DFT results

## Ga4PAs2Sb (R3m), +1% biaxial strain in the (0001) plane
DFT (PBEsol) results
strain normal to the (0001) plane: -0.486 %

## NiAs-type MnSe, +1% (0001) biaxial strain
DFT (PBE) results
strain normal to the (0001) plane: -0.700 %

## 2H-PbI2, -3% (0001) biaxial strain
rev-vdW-DF2 results
strain normal to the (0001) plane: 2.994 %

## Al1 In3 O6 (R3), +1.2% (0001) biaxial strain
DFT (PBE) results
strain normal to the (0001) plane: -1.000 %

## Mg4SeTe3 (P3m1), -1.5% biaxial strain in the (0001) plane
DFT-LDA results
strain normal to the (0001) plane: 1.419 %

## Li1 Se6 Ti3 (P-3m1), +1.2% (0001) biaxial strain
PBE+D3(BJ) results
strain normal to the (0001) plane: -0.602 %

## α-Si3N4 (P31c), +0.5% biaxial strain in the (0001) plane
DFT (PBEsol) results
strain normal to the (0001) plane: -0.282 %

## Cu1 Fe1 Se2 (P3m1), -1.5% (0001) biaxial strain
DFT (PBE) results
strain normal to the (0001) plane: 1.167 %